We ran AM05 on AgCo2Al3 intermetallic (P4/mmm, tetragonal) and found that its density of states within about 0.4 eV of the Fermi level is 0.473 states/eV per atom.

We ran PBEsol on Sn2Si2CGe3 (Amm2, orthorhombic) and found that its transverse speed of sound in a polycrystal is 2.650 km/s and its elastic Debye temperature is 317.6 K.

When SrCa2In2As4 (strontium calcium indium arsenide) (C2/m, monoclinic) is calculated with LDA (remark: doubtful: it includes the strain energy of another functional's geometry), the energy of formation is -0.8 eV/atom.

When PbTiO3 (P21/m) (+1.5% biaxial strain in the (100) plane) is calculated with HSE06, the calculated band gap is 4.2 eV.

When MoBiAs (molybdenum bismuth arsenide) (Cmc2_1, orthorhombic) is calculated with r²SCAN, the volume is 21 Å³/atom.

We ran EAM (force field) on MgAgAl (Cmcm) (remark: without LO-TO splitting) and found that its top optical phonon is 300 cm-1.

We ran r2SCAN+rVV10 on LaSi2NbO8 (I-4, tetragonal) and found that its calculated smallest direct gap is 2.803 eV.

We ran r²SCAN on Mg2LiInS4 (magnesium lithium indium sulfide) (I-42m, tetragonal) and found that its energy of formation is -1.4 eV/atom.

When SrNi2Si2 (strontium nickel silicide) (I4/mmm, tetragonal) is calculated with MACE-MPA-0 (machine-learned potential), the shear modulus (Hill average) is 46.58 GPa, the Young's modulus (Hill average) is 112.6 GPa, the elastic constant C11 is 161.7 GPa, the elastic constant C12 is 17.46 GPa, the elastic constant C13 is 41.49 GPa and the elastic constant C33 is 77.83 GPa.

We ran r²SCAN on YTiAu2Ge2 (yttrium titanium gold germanide) (P3m1, trigonal) (lattice fixed to that of YScAu2Ge2) and found that its net moment is 0.2 μB/atom.

When Sc2NiAl intermetallic (P4/mmm, tetragonal) is calculated with r²SCAN, the density is 4.172 g/cm³, the mean distance to the nearest neighbour is 2.788 Å, the lattice constant a is 3.241 Å, the lattice constant c is 6.654 Å and the mean distance from the Al site to its 12 nearest neighbours is 3.033 Å.

We ran HSE06 on PtCoSi (platinum cobalt silicide) (F-43m, cubic) (lattice fixed to that of PtPdSi) and found that its net moment is 0.5 μB/atom.

We ran r²SCAN on Cr2Co intermetallic (Fd-3m, cubic) ((111) in-plane biaxial strain of -1.5%, no out-of-plane cell relaxation) (remark: without LO-TO splitting) and found that its top optical phonon is 335 cm-1.

When Nb5Fe intermetallic (P4/mmm, tetragonal) (-0.8% isotropic strain within the (001) plane) is calculated with HISS, the calculated band gap is 0.0 eV.

We ran PBEsol on ordered Cs0.25K0.75H (I4/mmm, tetragonal) (4.5 GPa) (remark: without LO-TO splitting) and found that its top optical phonon is 898 cm-1.

When VZr2Se3S3 (P1, triclinic) is calculated with HSE12s, the largest spin moment on one atom is 1.139 μB.

We ran LDA on CsCl-type CoSi (Pm-3m, cubic) (shear strain of +4.5% between the [001] and [110] directions) and found that its density of states within about 0.2 eV of the Fermi level is 1.020 states/eV per atom, its mean Fermi velocity is 2.535 10⁵ m/s, its spin polarisation near the Fermi level is -23.01 %, its largest spin moment on one atom is 0.160 μB, its energy relative to the unstrained cell is 5.447 meV/atom and its shear stress is 4.023 GPa.

When Y3InS (yttrium indium sulfide) (Pm-3m, cubic) is calculated with MS-PBEl, the density of states within about 0.2 eV of the Fermi level is 0.494 states/eV per atom.

When KNa2TlBrCl3 (Pm, monoclinic) (-3% isotropic strain within the (001) plane) is calculated with r²SCAN, the lowest optical phonon at the zone centre (negative if imaginary) is 45.97 cm⁻¹.

We ran MACE-MPA-0 (machine-learned potential) on Na5LiO6 (sodium lithium oxide) (Cm, monoclinic) and found that its volume is 14 Å³/atom.

We ran r²SCAN on Sc3RuCu2 (P4/mmm) and found that its phonon-limited resistivity at 300 K is 15 μΩ cm.

When Pd2LiSn intermetallic (Fm-3m, cubic) is calculated with PBEsol, the energy of formation is -0.7 eV/atom.

When Ag8SF6 (R-3) (+1% biaxial strain in the (10-10) plane) is calculated with PBEsol, the energy relative to the unstrained cell is 0.318 meV/atom and the mean in-plane stress, positive in tension is 0.320 GPa.

We ran PBEsol on SrCa3Mg2Se6 (C2) and found that its energy of formation is -1.8 eV/atom.

When CaPd2AgZn2 (P-3m1) is calculated with HSE03, the density of states within about 0.2 eV of the Fermi level is 0.323 states/eV per atom, the shear modulus (Hill average) is 24.37 GPa, the Young's modulus (Hill average) is 65.15 GPa, the elastic constant C11 is 130.8 GPa, the elastic constant C12 is 82.22 GPa and the elastic constant C13 is 41.19 GPa.

When CuIr2 intermetallic (P-3m1, trigonal) is calculated with r²SCAN, the phonon-limited resistivity at 300 K is 6 μΩ cm.

When NaLiSe (sodium lithium selenide) (F-43m, cubic) is calculated with HSE06, the calculated smallest direct gap is 3.519 eV.

We ran r²SCAN on ordered Sn0.25Si0.75 (R3m, rhombohedral) and found that its energy of formation is 0.1 eV/atom.

We ran v2-sregTM on TaS2 (tantalum sulfide) (R-3m, rhombohedral) and found that its density of states within about 0.4 eV of the Fermi level is 0.468 states/eV per atom.

We ran SevenNet-0 (machine-learned potential) on Bi4O4TeS (Cmmm, orthorhombic) and found that its volume is 19 Å³/atom.

When VInSbF6 (P3, trigonal) (+2% isotropic strain within the (0001) plane) is calculated with r²SCAN, the largest spin moment on one atom is 2.362 μB.

When TlIn3H4Se4 (P1) is calculated with HSE06+D3(BJ), the volume is 23 Å³/atom.